Calculated properties

At the TASK level, trigonal BeZn₅O₆ [P31m, #157] shows a conduction-band effective mass of 0.31 m₀.
According to r2SCAN, HfGeN2O [I4mm] has a conduction-band effective mass of 0.20 m₀.
At the HSE06 level, cubic CuAl₅O₈ [F4̄3m, #216] shows a conduction-band effective mass of 0.38 m₀.
According to HISS+SOC, tetragonal Mg₂BeZnSe₄ [I4̄2m, #121] has a conduction-band effective mass of 0.21 m₀.
At the HSE06 level, monoclinic YGaN₂ [P2/m, #10] shows a conduction-band effective mass of 0.18 m₀.
At the r²SCAN+rVV10 level, trigonal RbScMnCl₆ [P312, #149] (remark: doubtful) shows a conduction-band effective mass of 4.03 m₀.
At the r2SCAN level, CsGaTe2 [C2] shows a conduction-band effective mass of 1.04 m₀.
According to PBEsol, cubic ZrAuAl [F4̄3m, #216] has a conduction-band effective mass of 0.30 m₀.
According to HSE06, rhombohedral TiZrSnSe₆ [R3, #146] has a conduction-band effective mass of 0.56 m₀.
At the TASK level, rhombohedral ZnIn₂Se₄ [R3m, #160] shows a conduction-band effective mass of 0.15 m₀.
At the r²SCAN+D4 level, RbCd2BO3Br2 [R32] shows a conduction-band effective mass of 0.48 m₀.
According to PBEsol, triclinic CuNb₂O₆ [P1̄, #2] (remark: not the ground state; doubtful) has a conduction-band effective mass of 2.17 m₀.
According to GLLB-SC, tetragonal Ca₂OTe [P4/nmm, #129] has a conduction-band effective mass of 0.37 m₀.
At the PBEsol+D3(BJ) level, orthorhombic BeCd₃Se₂Te₂ [Fmm2, #42] shows a conduction-band effective mass of 0.09 m₀.
At the HISS level, monoclinic Tl₂SnZn₂Te₄ [C2/m, #12] shows a conduction-band effective mass of 0.21 m₀.
At the PBEsol level, trigonal Ca₂GeTe₃ [P3̄m1, #164] shows a conduction-band effective mass of 0.21 m₀.
At the optB88-vdW level, YTlSe2 [P63/mmc] shows a conduction-band effective mass of 0.40 m₀.
According to PBEsol, rhombohedral FrKCl₂ [R3̄m, #166] has a conduction-band effective mass of 0.38 m₀.
At the BEEF-vdW level, tetragonal BeMgZn₂Te₄ [P4̄2m, #111] shows a conduction-band effective mass of 0.14 m₀.
At the TASK level, cubic SrCaAuSb [F4̄3m, #216] (remark: doubtful) shows a conduction-band effective mass of 0.20 m₀.
According to PBEsol, triclinic CaPb₃Ga₄O₁₀ [P1, #1] has a conduction-band effective mass of 0.41 m₀.
At the r2SCAN level, GaIn2B2As5 [Cm] (remark: doubtful) shows a conduction-band effective mass of 0.24 m₀.
According to PBEsol, monoclinic Li₂SrSnTe₃Se [Cm, #8] has a conduction-band effective mass of 0.31 m₀.
At the r2SCAN level, tetragonal TlSb₂O₄Br [P4/mmm, #123] shows a conduction-band effective mass of 0.29 m₀.
According to mBEEF, K3In2I5 [I4/mmm] has a conduction-band effective mass of 0.39 m₀.
According to BLYP, CaZn3O4 [P-4m2] has a conduction-band effective mass of 0.25 m₀.
According to HSE06, Mg5ZnS2Te4 [P3m1] has a conduction-band effective mass of 0.22 m₀.
At the PBEsol+D3(BJ) level, tetragonal CsMg₄As₃ [P4/mmm, #123] (remark: doubtful) shows a conduction-band effective mass of 0.32 m₀.
According to mBJ, NaLiZnSe2 [P3m1] has a conduction-band effective mass of 0.24 m₀.
At the PBEsol+U+SOC level, monoclinic FrAgCu₂TeSe [Cm, #8] (m/n superlattice, m = 1, n = 1) shows a conduction-band effective mass of 0.35 m₀.
According to PBEsol, orthorhombic Cd₂ZnSeTe₂ [Imm2, #44] has a conduction-band effective mass of 0.06 m₀.
According to r2SCAN, trigonal KSnAs [P3m1, #156] has a conduction-band effective mass of 0.11 m₀.